compound & case & theory & remark & isotropic ¹¹⁹Sn hyperfine coupling constant A$_{iso}$ [MHz] & axial component b of the tin-119 hyperfine tensor (A∥ = A$_{iso}$ + 2b) [MHz] \\
\hline
tetragonal rutile tin dioxide & Ca on the Sn site, charge 0, spin 1, about C2v symmetry, nucleus: Sn with 6 O at 1.96 to 2.14 Å, 2.14 Å from the atom with the most spin, mean of 2 alike & DFT-HSE06 & the isotropic part lacks core polarization & 57.4 & 2.85 \\